Computed values

harmonic transition-state theory on r2SCAN+rVV10//rev-vdW-DF2 predicts that the reaction HfNBr2* → HfBr2* + N* on Hf/N-terminated HfN(100) (remark: the same calculation in rev-vdW-DF2 missed its lab check on barriers; the program warned about an electronic state) has a log10(kf/s⁻¹) at 200 °C of -20.1, a log10(kf/s⁻¹) at 300 °C of -14.3, a log10(kf/s⁻¹) at 400 °C of -10.3 and a log10 of the backward rate constant in site⁻¹ s⁻¹ at 300 °C and unit coverages of 6.3.
r2SCAN+rVV10 gives polar orthorhombic (Pca21) Hf0.5Zr0.5O2 with Ce on 12.5% of the cation sites (stress-free, one quasi-random Hf14Zr14Ce4O64 cell) a calculated density of 8.064 g/cm^3 and an effective polar phonon frequency of 292 cm^-1.
r2SCAN-D4//ωB97X-D3(BJ) predicts that gaseous CFBr (name: bromofluoromethylene) (remark: this method's mean absolute error is over its lab check's limit) has a vertical ionisation energy (VIE) of 10.30 eV.
PBEsol ΔSCF on r2SCAN+rVV10 geometries predicts that a surface Hf atom (bonded to 6 O, and to O of the adsorbate; 3.3 Å below the adsorbate-free surface's top heavy atom) beside intact adsorbed EtOH on amorphous HfO2 with 6.7 OH per nm² (coverage 0.84 per nm²) (remark: its lab check passed, but had no case like this; one small patch, and a learned potential made the glass; less sure for a transition metal in a compound) has a Hf 4f7/2 relative binding energy (substrate line set to zero) of 0.26 eV.
r2SCAN+rVV10//rev-vdW-DF2 predicts that AlCpI2 adsorbed on Al-terminated γ-TiAl(110) (remark: the same calculation in rev-vdW-DF2 missed its lab check; some starts fell apart, so it may be short-lived; the slab's lower magnetic state isn't used) has an energy of adsorption (negative = exothermic) of -1.88 eV and an E_f (vs. Al(s), CH4(g), HI(g), H2(g)) of 2.56 eV.
PBE0-D3(BJ) gives the gas-phase reaction Te(SiMe3)2 + H2O → Te(SiMe3)(OH) + SiHMe3 (remark: not checked against measurements) an enthalpy of reaction at 298 K of 149.8 kJ/mol and a molar reaction entropy Δ_rS_m at 298 K and 1 bar of 37 J/(mol K).
r²SCAN predicts that an In atom (bonded to 5 O at 2.07 to 2.14 Å) in InGaZnO4 (amorphous, low density, 5.24 g/cm³) (pristine, quenched model 4) (remark: such values missed their lab check, which had only other elements; a learned potential made the glass) has a C_Q(¹¹⁵In) of 149 MHz and an EFG asymmetry parameter η of 0.28.
PBE0-D3(BJ) predicts that the gas-phase reaction MoOCl4 + H2O → MoOCl3(OH) + HCl has an imaginary frequency of the transition state (absolute value) of 665 cm^-1, a r‡(O···H), breaking of 1.290 Å, a r‡(Mo···Cl), breaking of 2.889 Å, a d(Cl-H) of the forming bond in the transition state of 1.486 Å and a d(Mo-O) of the forming bond in the transition state of 2.052 Å.
HISS gives an O vacancy near the interface of SiO2 on the polar faces of GaN (1.2 Å into the amorphous SiO2 from interface 1, the Ga face, (0001), of GaN against SiO2, total charge +1, reaction: H in the O vacancy → the vacancy + H on a nearby anion) (remark: one path at one site in one model; the products have a lower arrangement; not checked against measurements) an activation energy for the reverse reaction, Ea,r of 1.57 eV and an EFS − EIS of 1.14 eV.
B3LYP-D4/C-PCM predicts that the second intermediate in the aqueous cleavage of the Si-N bond of SiH(NH2)2-NHSiH3 (a cluster model of hydrogen-rich nitride or polysilazane) by acid hydrolysis with H3O⁺ (3 further explicit waters, etchant at 1 mol/L, associative path; at this point: adduct) has a Si–N(leaving group) distance of 1.777 Å, an interatomic distance between Si and O in the new bond of 1.758 Å and an angle θ between the newly formed bond and the bond to the leaving group (LG) of 90 degrees.
r²SCAN gives Sn_Ti in ordered PbZr0.5Ti0.5O3 [R3m] a number of unpaired electrons (q = +1) of 1 and a number of unpaired electrons (q = 0) of 0.0.
harmonic transition-state theory on r2SCAN+rVV10//rev-vdW-DF2 predicts that the reaction CH2* + O* → CH* + OH* on Rh(211) (remark: the same calculation in rev-vdW-DF2 missed its lab check on barriers; the slab's lower magnetic state isn't used) has a log10 of the forward rate constant in s⁻¹ at 200 °C, per site at unit coverages of 4.9, a log10 of the forward rate constant in s⁻¹ at 300 °C, per site at unit coverages of 6.2, a log10 of the forward rate constant in s⁻¹ at 400 °C, per site at unit coverages of 7.1 and a log10 of the backward rate constant in site⁻¹ s⁻¹ at 300 °C and unit coverages of -0.9.